a single Os adatom on monolayer MoSe2 was studied in r2SCAN+rVV10, where its adatom–Se bond length (shortest) at the lowest-barrier diffusion transition state equals 2.52 Å, its height h at the TS of the most favorable hop, above the top atom of the clean surface equals 1.84 Å, its Bader charge at the saddle point of the lowest-barrier hop equals 0.14 e and its absolute Hirshfeld spin moment of the adatom at the saddle point of the easiest hop equals 3.12 μB.